At the transition-state theory on HSE06-D3(BJ)//r2SCAN+rVV10 level, the etch step *Hf + *OH + HF(g) → *Hf-F + H2O(g) (HF turning OH into H2O) on aminated m-HfO2(001) with 3.8 bridging NH2 and 3.8 bridging OH per nm² (1.06 nm² surface cell) (remark: not checked against measurements; the products lie above the transition state; the surface is metastable, as it has a lower form) shows a base-10 logarithm of the forward rate per unoccupied site in s⁻¹, from the gas at 1 Torr, 250 °C of 4.9, a base-10 logarithm of the forward rate per unoccupied site in s⁻¹, from the gas at 1 Torr, 600 °C of 3.7, a log10 k (k in s⁻¹) at 25 °C, starting from the adsorbed state of 10.9, a log10 k (k in s⁻¹) at 250 °C, starting from the adsorbed state of 11.3 and a log10 k (k in s⁻¹) at 600 °C, starting from the adsorbed state of 11.5.

According to transition-state theory on RPBE//r2SCAN+rVV10, the reaction O-H* + HfCl4 → O-HfCl3* + HCl (first ligand exchange) on a-SiO2 surface, OH coverage 4.1 nm⁻² (1.45 nm² surface cell) (remark: r2SCAN+rVV10 missed its lab check on barriers; one patch of a glass that a learned potential made; the products lie above the transition state; the reference surface relaxed to a lower form) has a log10 of the rate in s⁻¹ per unoccupied site for gas-phase reactant at 1 Torr crossing the barrier at 300 °C of -5.2 and a log10 of the rate in s⁻¹ per unoccupied site for gas-phase reactant at 1 Torr crossing the barrier at 400 °C of -4.4.

According to transition-state theory on HSE06-D3(BJ)//r2SCAN+rVV10, the reaction SiCl4(g) → SiCl3* + Cl* (dissociative adsorption) at two neighbouring atoms of a step's edge (bare C and bare C) on H-covered 4H-SiC(0001) with bilayer steps, apart from the reacting sites (2.62 nm² surface cell) (remark: r2SCAN+rVV10 missed its lab check on barriers; a spin crossing wasn't calculated) has a log10 of the rate in s⁻¹ per unoccupied site for gas-phase reactant at 1 Torr crossing the barrier at 1100 °C of -2.6, a log10 of the rate in s⁻¹ per unoccupied site for gas-phase reactant at 1 Torr crossing the barrier at 1350 °C of -1.9, a log10 of the rate in s⁻¹ per unoccupied site for gas-phase reactant at 1 Torr crossing the barrier at 1600 °C of -1.4, a log10 k (s⁻¹) for barrier crossing from the adsorbed state, 1100 °C of 6.0, a log10 k (s⁻¹) for barrier crossing from the adsorbed state, 1350 °C of 6.8 and a log10 k (s⁻¹) for barrier crossing from the adsorbed state, 1600 °C of 7.4.

According to transition-state theory on r2SCAN+rVV10, the reaction Si2H6(g) → Si2H5* + H* (dissociative adsorption) at the two atoms of one dimer (bare Ge and bare Ge) on clean Si(001)-2×1 (2.36 nm² cell) (remark: this method missed its lab check on barriers) has a log10 of the rate in s⁻¹ per unoccupied site for gas-phase reactant at 1 Torr crossing the barrier at 400 °C of 2.1, a log10 of the rate in s⁻¹ per unoccupied site for gas-phase reactant at 1 Torr crossing the barrier at 600 °C of 2.1, a log10 of the rate in s⁻¹ per unoccupied site for gas-phase reactant at 1 Torr crossing the barrier at 800 °C of 2.1, a log10 of the rate in s⁻¹ per unoccupied site for gas-phase reactant at 1 Torr crossing the barrier at 1000 °C of 2.1, a log10 k (s⁻¹) for barrier crossing from the adsorbed state, 400 °C of 8.5 and a log10 k (s⁻¹) for barrier crossing from the adsorbed state, 600 °C of 9.3.

According to transition-state theory on r2SCAN+rVV10, the reaction SiH3CH3(g) → SiH3* + CH3* (dissociative adsorption; the two halves go to the two atoms of one dimer) at whichever two nearby dimer atoms give the lowest path (bare Si and bare Si) on 2×1-reconstructed clean Si(001) (2.36 nm² surface cell) (remark: this method missed its lab check on barriers) has a log10 of the rate in s⁻¹ per unoccupied site for gas-phase reactant at 1 Torr crossing the barrier at 400 °C of -4.0, a log10 of the rate in s⁻¹ per unoccupied site for gas-phase reactant at 1 Torr crossing the barrier at 600 °C of -2.7, a log10 of the rate in s⁻¹ per unoccupied site for gas-phase reactant at 1 Torr crossing the barrier at 800 °C of -1.8, a log10 of the rate in s⁻¹ per unoccupied site for gas-phase reactant at 1 Torr crossing the barrier at 1000 °C of -1.2, a log10 k (s⁻¹) for barrier crossing from the adsorbed state, 400 °C of 2.6 and a log10 k (s⁻¹) for barrier crossing from the adsorbed state, 600 °C of 4.7.

At the transition-state theory on RPBE//r2SCAN+rVV10 level, the etch step NF3(g) → F (on 1 Si) + NF2 (on 1 Si) (NF3 breaking its N-F bond) on adsorbate-free NiSi(010) (space group Pnma, shortest lattice parameter b) (1.13 nm² surface cell) (remark: not checked against measurements; the surface is metastable, as it has a lower form) shows a base-10 logarithm of the forward rate per unoccupied site in s⁻¹, from the gas at 1 Torr, 250 °C of -1.7 and a base-10 logarithm of the forward rate per unoccupied site in s⁻¹, from the gas at 1 Torr, 600 °C of 0.1.

At the transition-state theory on RPBE//r2SCAN+rVV10 level, the reaction (O)2Zr(C5H5)(NMe2)* + H2O → (O)2Zr(C5H5)(OH)* + HNMe2 (co-reactant's ligand exchange; following O-H* + ZrCp(NMe2)3 → O-Zr(C5H5)(NMe2)2* + HNMe2 and then O-H* + O-Zr(C5H5)(NMe2)2* → (O)2Zr(C5H5)(NMe2)* + HNMe2; the grafted Zr is bonded to three O of the surface) on hydroxylated m-ZrO2(-111) with 4.5 bridging OH groups per nm² (1.33 nm² surface cell) (remark: r2SCAN+rVV10 missed its lab check on barriers) shows a log10 of the rate in s⁻¹ per unoccupied site for gas-phase reactant at 1 Torr crossing the barrier at 200 °C of 1.7, a log10 of the rate in s⁻¹ per unoccupied site for gas-phase reactant at 1 Torr crossing the barrier at 300 °C of 1.8, a log10 of the rate in s⁻¹ per unoccupied site for gas-phase reactant at 1 Torr crossing the barrier at 400 °C of 1.9, a log10 k (s⁻¹) for barrier crossing from the adsorbed state, 100 °C of 7.2, a log10 k (s⁻¹) for barrier crossing from the adsorbed state, 200 °C of 8.5 and a log10 k (s⁻¹) for barrier crossing from the adsorbed state, 300 °C of 9.4.

According to transition-state theory on ωB97M-V//r2SCAN+rVV10, the reaction AsH3(g) + H* → AsH2* + H2(g) (exchange with a surface group; the molecule's H atom bonds to the surface group's H atom, and the rest of the molecule stays on the surface) at a surface P atom on H-covered GaP(001), 2×2 reconstructed (each dimer carrying one hydrogen atom, supercell area 1.18 nm²) (remark: not checked against measurements) has a log10 of the rate in s⁻¹ per unoccupied site for gas-phase reactant at 1 Torr crossing the barrier at 400 °C of -9.6, a log10 of the rate in s⁻¹ per unoccupied site for gas-phase reactant at 1 Torr crossing the barrier at 550 °C of -7.3, a log10 of the rate in s⁻¹ per unoccupied site for gas-phase reactant at 1 Torr crossing the barrier at 700 °C of -5.8, a log10 k (s⁻¹) for barrier crossing from the adsorbed state, 400 °C of -2.2, a log10 k (s⁻¹) for barrier crossing from the adsorbed state, 550 °C of 0.3 and a log10 k (s⁻¹) for barrier crossing from the adsorbed state, 700 °C of 2.1.